According to vdW-DF3-opt2, tetragonal RuRbP (P4/nmm, No. 129) has an enthalpy of formation of -0.54 eV atom⁻¹. According to r2SCAN, tetragonal GaMg3Sr (P4/nmm, No. 129) has a width of the spectral range with hyperbolic behavior of 0.00 eV, a chroma C* of 5, a color coordinate L* of 84, a CIELAB a* of 3, a b* (yellowness/blueness) of -5 and a minimum plasma energy over polarizations of 1.92 eV. At the r2SCAN+rVV10 level, trigonal Be2MgP2 (P-3m1, No. 164) shows a lowest optical phonon frequency ω_opt(Γ) of 172 cm-1 and an ω_max(Γ) with LO–TO splitting of 574 cm-1. At the r2SCAN, from the optical spectrum level, AgAuZn2 (Fm-3m) shows a free-carrier plasma energy of 9.30 eV. According to PBEsol, orthorhombic Pd2YbLa2 (Cmmm, No. 65) has an electron-phonon resistivity at 300 K along the direction of highest conductivity of 39.54 μΩ-cm, a ratio of the largest to the smallest principal resistivity of 1.86, an electron-phonon resistivity at 77 K in the Ziman approximation of 11.14 μΩ-cm, a temperature coefficient of the phonon-limited resistivity at 300 K of 0.34 % per K, a τ_Drude(300 K) of 9.3 fs and an unscreened plasma energy ħω_p calculated with the PBEsol functional of 3.27 eV. According to r2SCAN, tetragonal Ga3ZnLa (I-4m2, No. 119) has a ρ_calc of 6.93 g/cc, an energy relative to competing phases of -8 meV per atom, a crystal binding energy relative to isolated atoms of 3.37 eV atom⁻¹ and a DOS(E_F) of 0.21 per eV per atom. According to r2SCAN+rVV10 with independent particles and HSE06's gap, where absorption reaches 1 per μm, monoclinic AsTeI (C2/m, No. 12) (remark: by direct transitions alone, 0.65 eV above the indirect gap) has an E(α = 1 μm⁻¹) of 1.63 eV. At the PBEsol level, hexagonal AlZrSc2C2 (P6_3/mmc, No. 194) shows an average volume per atom of 15.8 Å3/atom. At the a learned potential, which relaxed it where DFT didn't level, tetragonal Nb3Hf2H (I-4m2, No. 119) shows an average atomic volume at the MLIP-relaxed geometry of 16.80 Å3/atom, a formation energy of the structure optimised solely with a machine-learnt potential of -0.083 eV atom⁻¹ and an energy above the convex hull after relaxation with a machine-learned potential alone of 61 meV per atom. At the derived from G0W0@r2SCAN level, tetragonal Cd3Li2SiAs4 (I-42m, No. 121) (start: r²SCAN) shows a distance of the one-shot GW band gap from 0.8 eV of 0.15 eV. According to r2SCAN, tetragonal GaHgBa4 (P4/mmm, No. 123) has an average volume per atom of 45.0 Å3/atom. At the r2SCAN+rVV10 level, NaSn2P2 (P-3m1) shows an interlayer sliding barrier of 20.42 meV Å⁻² and an interlayer sliding barrier (at the harder gap if there are two) of 20.42 meV Å⁻². At the r2SCAN+rVV10 level, vacancy-ordered double perovskite Cs2PtBr6 (Fm-3m) shows a ρ_calc of 5.26 g/cc, an energy relative to competing phases of -143 meV per atom and a crystal binding energy relative to isolated atoms of 3.08 eV atom⁻¹. According to PBEsol, Reuss's bound at 300 K, tetragonal Pd5MgAs (P4/mmm, No. 123) has a B_R (300 K, PBEsol) of 150.5 GPa. At the G0W0@r2SCAN level, monoclinic TiCaNa2S4 (P2, No. 3) (start: r²SCAN) shows a minimum direct G0W0 band gap (r2SCAN starting point) of 2.38 eV and a ΔE_g (direct minus fundamental, G0W0 from r²SCAN) of 0.00 eV. According to Boltzmann transport at a constant relaxation time (r2SCAN's bands fitted to HSE06's, with spin-orbit coupling), trigonal AgYTe2 (P3m1, No. 156) (temperature: 600, bands: hse06, doping: 20) has a thermopower at 600 K for hole doping of 10²⁰ cm⁻³ within the constant scattering time approximation of 167 μV K⁻¹, a hole conductivity effective mass m*_c (p = 10²⁰ cm⁻³, T = 600 K) of 0.50 m_0, a p-type N_v*K* at 600 K and a carrier density of 10²⁰ cm⁻³ of 1.9, a peak thermoelectric power factor (PF) for holes at 600 K with a constant relaxation time of 10 fs of 16.5 μW/(cm K²), a maximum p-type power factor along the best axis at 600 K (τ = 10 fs) of 20.2 μW/(cm K²) and a peak σS² along the most favourable axis relative to σS² along the least favourable axis at equal p-type doping (600 K) of 1.4. According to r2SCAN+rVV10, TlCoTe2 (P-3m1) has an average volume per atom of 25.1 Å3/atom. According to r2SCAN, monoclinic cesium dititanate (C2/m, No. 12) has an enthalpy of formation of -2.90 eV atom⁻¹. According to r2SCAN+rVV10, monoclinic LuNa3I6 (C2, No. 5) has a calculated energy gap of 3.78 eV. At the r2SCAN level, cubic Rb2CsSbO3 (P2_13, No. 198) shows a ρ_calc of 4.58 g/cc and a crystal binding energy relative to isolated atoms of 3.54 eV atom⁻¹. According to HSE06, HgIn2S2 (P-3m1) has a calculated energy gap of 1.25 eV. According to a learned potential, harmonic, on a structure that the potential relaxed and DFT didn't, orthorhombic rhenium(V) oxide (Cmmm, No. 65) has a minimum optical mode frequency at Γ from a machine-learning force field (MLFF, imaginary modes negative) of 95 cm-1, a maximum phonon frequency at Γ from a machine-learned interatomic potential (no NAC) of 877 cm-1, a lowest cell-doubling zone-boundary phonon frequency (MLIP, imaginary modes shown as negative) of 35 cm-1, a largest imaginary phonon frequency from a machine-learning potential (given as negative, 0 if none) of 0 cm-1, a highest phonon wavenumber calculated with a machine-learning force field of 927 cm-1 and an average phonon frequency from a machine-learning interatomic potential of 416 cm-1. At the r2SCAN level, tetragonal ReVO6 (P4mm, No. 99) shows an enthalpy of formation of -1.97 eV atom⁻¹. At the r2SCAN level, Ca3Sb (P63/m) shows a ρ_calc of 2.83 g/cc, an energy relative to competing phases of 157 meV per atom and a DOS(E_F) of 0.46 per eV per atom.